tetragonal MnPd₄Au₄ (No. 139)
functional: r²SCAN
B0: 162 GPa